First-principles data

With ωB97M-V//ωB97X-D3(BJ), we obtain for gaseous W(OH)4Cl a ground-state spin multiplicity of 2. Calculations on gaseous Mo(vtms)(CO)4⁺ (cation of: tetracarbonyl(vinyltrimethylsilane)molybdenum) with ωB97M-V//ωB97X-D3(BJ) (remark: a structure keeps a stray imaginary mode) yield a spin multiplicity of the ground state of 2. With ωB97M-V//ωB97X-D3(BJ), we obtain for gaseous MnCp(CO)(N2)⁺ (cation of: carbonyl(cyclopentadienyl)(dinitrogen)manganese) (remark: a ground state's spin is unsure) a spin multiplicity of the ground state of 6.